Calculated properties

We ran r2SCAN on HSE06 geometries on Be on Al's site next to a vacancy of N in wurtzite AlN (P63mc) (charge -1, spin 1/2, about Cs symmetry, nucleus: Al with 3 N at 1.90 to 1.91 Å, with the most spin) (remark: the isotropic part lacks core polarization) and found that its isotropic hyperfine parameter a for ²⁷Al is 474 MHz and its axial part b of the aluminum-27 hyperfine interaction (A∥ = A_iso + 2b) is 25.1 MHz. We ran PBEsol on HSE06 geometries on a pair made of H in an interstitial position and a Mg-on-Al substitution in θ-aluminium oxide (C2/m, monoclinic) (charge +1, spin 1/2, on the Al site with 6 O at a mean 1.93 Å, about C1 symmetry, nucleus: Al with 4 O at 1.73 to 1.83 Å, 1.83 Å from the atom with the most spin) (remark: HSE06, which gave the structure, may spread the hole too far; the isotropic part lacks core polarization) and found that its isotropic hyperfine parameter a for ²⁷Al is -14.1 MHz and its axial part b of the aluminum-27 hyperfine interaction (A∥ = A_iso + 2b) is 0.64 MHz.